Calculated properties

HSE06 gives Ge on P's site in free-standing monolayer phosphorene (remark: such values missed their lab check) an acceptor ionization energy (0/-) of 0.80 eV, a (0/-) thermodynamic transition level below the conduction band edge of 0.79 eV and a position of the 0/-1 defect transition level relative to E_vac of -4.66 eV. G0W0@r2SCAN + r2SCAN relaxation energies gives interstitial Pt in hexagonal La2O3 (space group P-3m1) (remark: a lower state may be missing; spin-orbit coupling matters here, and is left out; less sure for a partly filled d or f shell; r2SCAN misplaces the host's 4f levels; an unsure finite-size correction; the host's gap may be too narrow; not converged with the cell's size; not checked against measurements) a (4+/2+) thermodynamic transition level above the valence band edge of 1.49 eV.